Computed values

compound	space group	system	theory	result
In4AsP3	P-43m	-	r2SCAN meta-GGA	cell length a 5.955 Å
calcite-type FeBO3	R-3c	iron-site nickel (Ni_{Fe}), 1 in 8	GGA-PBE	cell length a 4.649 Å; length of lattice vector c 14.60 Å; ⟨dNN⟩ (dopant site, 6-fold coordination) 2.057 Å; lattice volume change on a per-atom basis -0.751 %